Calculated properties

At the vdW-DF3-opt2 level, Sr₆ZrO₈ in Fm3̄m, cubic shows a mean electron mass of 0.49 electron masses.
According to r2SCAN, CsKIn₂O₂ in Cm, monoclinic has a lowest optical phonon at the zone centre (negative if imaginary) of 54.21 cm⁻¹.
At the PBEsol level, SrAuF₅ in P1̄, triclinic shows a volume of 17.4 Å³ per atom.
According to GFN1-xTB (tight binding), zinc blende BP in F4̄3m, cubic (ε_[110] = -2%, uniaxial) has an energy relative to the unstrained cell of 5.095 meV/atom and a uniaxial stress, positive in tension of -6.931 GPa.
According to r2SCAN, Cu₂SnTe₃ in Imm2, orthorhombic (pressurized to 1.5 GPa) (remark: without LO-TO splitting) has a top optical phonon of 192 cm⁻¹.
According to PET-OMat-S (machine-learned potential), Y₆Co₄NiPd in I4/mmm, tetragonal (ε_[100] = -1.2%, uniaxial) has a volume of 19.3 Å³ per atom.
At the LDA level, Cu₃ZnGa₂ in P4/mmm, tetragonal (using the Ir₃ZnGa₂ cell parameters) shows a density of states within about 0.2 eV of the Fermi level of 0.260 states/eV per atom.
According to PET-OMat-S (machine-learned potential), PtAl₄Si in P4/mmm, tetragonal has a bulk modulus of 91 GPa.
At the r²SCAN+rVV10 level, base-centered orthorhombic (BCO) NiTi (-0.5% isotropic strain within the (001) plane) shows a density of states within about 0.2 eV of the Fermi level of 0.481 states/eV per atom, a mean Fermi velocity of 2.681 10⁵ m/s, an energy relative to the unstrained cell of 0.342 meV/atom and a mean in-plane stress, positive in tension of -0.987 GPa.
At the PET-OMAD-S (machine-learned potential) level, CdIn₄As₄S in R3m, rhombohedral shows a mean lattice thermal conductivity at 300 K of 12.39 W/(m K), a lattice thermal conductivity across the c axis at 300 K of 13.17 W/(m K) and a mean lattice thermal conductivity at 300 K with a single isotope of each element of 12.49 W/(m K).
According to RS-DDH, Rb₂KTlBr₄ in P2/m, monoclinic has a calculated band gap of 5.97 eV.
At the N12 level, Mg₂PAs₃ in Cmc2₁, orthorhombic (remark: without LO-TO splitting) shows a top optical phonon of 404 cm⁻¹.